First-principles data

Crystal & System & Functional & Remark & Result \\
\hline
SiH3CH3* → SiH2CH3* + H* on tetragonal MoSi2(112), Si-terminated, 2.4 (CH3)3CN nm⁻² precoverage & A = 1.65 nm² & harmonic transition-state theory on optB88-vdW//rev-vdW-DF2 & the same calculation in rev-vdW-DF2 missed its lab check on clean surfaces' barriers & log10 of the forward rate constant in s⁻¹ (200 °C) -2.2; log10 of the forward rate constant in s⁻¹ (300 °C) 0.0; log10 of the forward rate constant in s⁻¹ (400 °C) 1.5; log10 of the backward rate constant in s⁻¹ (300 °C, per site at unit coverages) -3.1; log10 of the reaction probability per collision from the gas (300 °C, if the layer doesn't block it) -11.6 \\
the reaction Ni(CH2CHCH2)2* → Ni(CH2CHCH2)(CH2CHCH)* + H* on Ni-terminated δ-Ni2Si(100) (axes b < a < c) precovered with 2.9 CH2CHCH2 per nm² & 1.05 nm² cell & harmonic transition-state theory on RPBE//rev-vdW-DF2 & the layer rearranges into a higher form than its reference, and a lower one may exist; may be too fast, as any rise to the separated fragments isn't counted; the reactant is unbound in this method, so this means little & log10 of the forward rate constant in s⁻¹ (200 °C) 2.2; log10 of the forward rate constant in s⁻¹ (300 °C) 3.9; log10 of the forward rate constant in s⁻¹ (400 °C) 5.1 \\
the reaction MoH2Cp2* → MoH2(cyclo[CCHCHCHCH])(Cp)* + H* on Mo(321) precovered with 1.8 (Cp) per nm² & 1.67 nm² cell & harmonic transition-state theory on optB88-vdW//rev-vdW-DF2 & the same calculation in rev-vdW-DF2 missed its lab check on clean surfaces' barriers; an adsorbate's ring lies on the surface, and has nearly left its metal; an adsorbed state may be short-lived; it may split as it lands; may be too fast, as any rise to the separated fragments isn't counted & log10 of the forward rate constant in s⁻¹ (200 °C) 5.7; log10 of the forward rate constant in s⁻¹ (300 °C) 6.8; log10 of the forward rate constant in s⁻¹ (400 °C) 7.6 \\
reaction H2O2* → 2 OH* on Ir(111) precovered with 1.9 (MeCp) per nm² & A = 1.61 nm² & harmonic transition-state theory on rev-vdW-DF2 & this method missed its lab check on clean surfaces' barriers; no saddle was found on the path & log10 of the forward rate constant in s⁻¹ (200 °C) 13.0; log10 of the forward rate constant in s⁻¹ (300 °C) 13.1; log10 of the forward rate constant in s⁻¹ (400 °C) 13.1; log10 of the backward rate constant in s⁻¹ (300 °C, per site at unit coverages) -8.9 \\
the reaction SiH2Cl2* → SiH2Cl* + Cl* on Ni/Si-terminated NiSi(111) precovered with 2.6 PF3 per nm² & 1.16 nm² cell & harmonic transition-state theory on r2SCAN+rVV10//rev-vdW-DF2 & the same calculation in rev-vdW-DF2 missed its lab check on clean surfaces' barriers; the saddle is mainly another motion than the bond's breaking & log10 of the forward rate constant in s⁻¹ (200 °C) 6.2; log10 of the forward rate constant in s⁻¹ (300 °C) 7.2; log10 of the forward rate constant in s⁻¹ (400 °C) 7.9; log10 of the backward rate constant in s⁻¹ (300 °C, per site at unit coverages) -6.3; log10 of the reaction probability per collision from the gas (300 °C, if the layer doesn't block it) -5.6 \\
the reaction RuF5* → RuF4* + F* on Al-terminated RuAl(100) precovered with 11.2 F per nm² & 1.07 nm² cell & harmonic transition-state theory on rev-vdW-DF2 & this method missed its lab check on clean surfaces' barriers; the surface itself rearranges; the layer rearranges into a higher form than its reference, and a lower one may exist & log10 of the forward rate constant in s⁻¹ (200 °C) 5.7; log10 of the forward rate constant in s⁻¹ (300 °C) 7.0; log10 of the forward rate constant in s⁻¹ (400 °C) 7.9; log10 of the backward rate constant in s⁻¹ (300 °C, per site at unit coverages) -4.1 \\
elementary step CH3N* → CH2N* + H* on the Al/Cu-terminated η2-CuAl(001) surface, with cell axes ordered b < c < a & - & harmonic transition-state theory on r2SCAN+rVV10//rev-vdW-DF2 & the same calculation in rev-vdW-DF2 missed its lab check on barriers & log10 of the forward rate constant in s⁻¹ (200 °C) 9.5; log10 of the forward rate constant in s⁻¹ (300 °C) 10.0; log10 of the forward rate constant in s⁻¹ (400 °C) 10.4; log10 of the backward rate constant in s⁻¹ (300 °C, per site at unit coverages) 11.1 \\
CH2CHCC(ads) → CHCHCC(ads) + H(ads) on Al-terminated Ni2Al3(10-11) & - & harmonic transition-state theory on RPBE//rev-vdW-DF2 & - & log10 of the forward rate constant in s⁻¹ (200 °C) -0.3; log10 of the forward rate constant in s⁻¹ (300 °C) 2.1; log10 of the forward rate constant in s⁻¹ (400 °C) 3.8; log10 of the backward rate constant in s⁻¹ (300 °C, per site at unit coverages) 2.9 \\